Computed values

| Formula | System | Theory | Remark | Result |
|---|---|---|---|---|
| one Pt atom replacing an Ti atom in the topmost plane of the C54-TiSi2(131) surface terminated by both Si and Ti | indexed with a < b < c | RPBE on rescaled rev-vdW-DF2 geometries | the same calculation in rev-vdW-DF2 missed its lab check on pure metals | formation energy of substitutional Pt on the Ti site (referenced to the elemental solids) -0.84 eV; impurity segregation energy, E(this site) − E(same site type 4.6 Å deep) -1.64 eV |
| Ga_Ti defect 5.1 Å beneath the Si/Ti-terminated (210) surface of TiSi | axes labelled so that b < c < a | r²SCAN+rVV10 on rescaled rev-vdW-DF2 geometries | the same calculation in rev-vdW-DF2 missed its lab check on pure metals | substitutional incorporation energy (Ga source: gaseous GaH3 minus 3/2 H2, Ti sink: crystalline Ti) 2.26 eV |